Calculated properties

1. ordered Mg₀.₅Cd₀.₅At₂ (P222₁), 4/4 SL: hybrid DFT (HSE06) calculated band gap 2.87 eV
2. CaYSeS (P4mm), 4/4 SL: DFT (r2SCAN) calculated band gap 0.00 eV
3. Ti₂AgAu (Pmm2), 3/3 SL: DFT (r2SCAN) calculated band gap 0.00 eV
4. Co₂GaGe (Fm3̄m): DFT (PBEsol) calculated band gap 0.00 eV
5. rhombohedral perovskite KNbO₃: hybrid DFT (HSE06) calculated band gap 3.89 eV
6. IrCd₄ (Ccce): hybrid DFT (HSE06) calculated band gap 0.00 eV
7. SrO (P6₃/mmc): LMBJ calculated band gap 5.02 eV; vs experiment: SrO (Fm-3m): band gap 6.0 eV
8. Ti2PSe2, sheet, two layers, parallel, Se over P: TM calculated band gap 0.00 eV